DFT results

1. zinc-blende ZnS, Ru diffusing interstitially, path: the lowest for long-range travel, charge 0: DFT-HSE06 (remark: not checked against measurements) lowest principal value of the elastic dipole difference, saddle point minus orientation-averaged ground state (positive = expansive) 0.1 eV, intermediate principal value of the saddle-point elastic dipole tensor relative to the orientation-averaged ground state (positive = expansive) 4.9 eV, maximum eigenvalue of the elastic dipole difference P_saddle − ⟨P_gs⟩, with ⟨ ⟩ the average over orientations (positive = expansive) 7.6 eV
2. alpha-quartz GeO2 in P3121, S migration by the vacancy mechanism, path: the lowest for long-range travel along one line, on O's site, paired with a vacancy of O, charge +2: DD-r2SCAN (remark: a rival form or path lies close; depends on the cell's size; not checked against measurements) lowest principal value of the elastic dipole difference, saddle point minus orientation-averaged ground state (positive = expansive) -19.9 eV, intermediate principal value of the saddle-point elastic dipole tensor relative to the orientation-averaged ground state (positive = expansive) 1.2 eV, maximum eigenvalue of the elastic dipole difference P_saddle − ⟨P_gs⟩, with ⟨ ⟩ the average over orientations (positive = expansive) 8.0 eV
3. disilicon dinitride oxide (Si2N2O) in Cmc21, No. 36, Co diffusing interstitially, path: the lowest for long-range travel along one line, charge +1: DFT-PBEsol (remark: a rival form or path lies close; the supercell may bias an open shell's anisotropy; not checked against measurements) lowest principal value of the elastic dipole difference, saddle point minus orientation-averaged ground state (positive = expansive) 4.4 eV, intermediate principal value of the saddle-point elastic dipole tensor relative to the orientation-averaged ground state (positive = expansive) 4.7 eV, maximum eigenvalue of the elastic dipole difference P_saddle − ⟨P_gs⟩, with ⟨ ⟩ the average over orientations (positive = expansive) 8.0 eV